First-principles data

* NiBaLi₄(102) (P4/nbm), NSP calculation: r2SCAN E_vac − EF 2.68 eV
* ThGeSe(001) (P2₁/m): r²SCAN+rVV10 E_vac − EF 4.29 eV
* NiSi2 (Fm-3m), (331) surface, no spin: r²SCAN+rVV10 E_vac − EF 4.84 eV [measured: NiSi2 (Fm-3m): work function = 5.03 eV]
* H-phase AlTi₂N(101̄2): r2SCAN E_vac − EF 3.61 eV
* BaSn2 (P-3m1), (01-11) surface: PBE E_vac − EF 3.62 eV
* Rb3Au7 (Cmmm), (010) surface: PBE E_vac − EF 3.40 eV
* Cu₂As(111) (P4/nmm): PBE E_vac − EF 4.80 eV
* PtPo₂(0001) (P3̄m1): r²SCAN+rVV10 E_vac − EF 4.21 eV
* Pt₂Er₃(31̄2̄1) (R3̄): r2SCAN E_vac − EF 3.38 eV
* B19 AuTi(100): r²SCAN+rVV10 E_vac − EF 4.51 eV
* TcBaSi(001) (P4/nmm): PBE E_vac − EF 2.13 eV
* Ga₂BaSi₂(001) (I4/mmm): r2SCAN E_vac − EF 1.58 eV
* HfGaTe(001) (P4/nmm): r²SCAN+rVV10 E_vac − EF 4.99 eV
* ZrGeSb(001) (P4/nmm): r²SCAN+rVV10 E_vac − EF 4.96 eV
* ε-HfH₂(112): r2SCAN E_vac − EF 3.27 eV
* β-ThSi₂(213̄0): r²SCAN+rVV10 E_vac − EF 3.95 eV
* NbSeS(0001) (P3̄m1): PBE E_vac − EF 5.62 eV
* CsCl-type HgMg(221): r2SCAN E_vac − EF 3.94 eV
* BaYb3Si5 (Cmcm), (010) surface: r²SCAN+rVV10 E_vac − EF 2.67 eV
* InPd₂Sr₂(111̄) (C2/c): r2SCAN E_vac − EF 2.94 eV
* fcc RhH(311): r2SCAN E_vac − EF 5.35 eV
* LaRh (Pm-3m), (110) surface: r²SCAN+rVV10 E_vac − EF 2.93 eV
* MgBa₃Te₂S₃(112̄0) (P6₃/mcm): r²SCAN+rVV10 E_vac − EF 2.67 eV
* BeIr(210) (Pm3̄m): PBE E_vac − EF 4.85 eV
* AlV₂B₅(0001) (R3̄m): r2SCAN E_vac − EF 4.45 eV
* Cu₄SrBa(0001) (P6/mmm): r2SCAN E_vac − EF 1.92 eV
* ThCeN₂(101̄4) (R3̄m): PBE E_vac − EF 1.86 eV
* Zn₂Pt₂Cs(001) (I4/mmm): r²SCAN+rVV10 E_vac − EF 1.80 eV
* Al₂Au₅Zr(110) (P4/mmm): r2SCAN E_vac − EF 4.53 eV
* CdNi₂La₂(201) (P4/mbm), NSP calculation: r²SCAN+rVV10 E_vac − EF 2.84 eV
* YbPtZn (Pnma), (210) surface: r2SCAN E_vac − EF 3.50 eV
* Ir₂SiB₂(001) (I4/mmm): PBE E_vac − EF 4.71 eV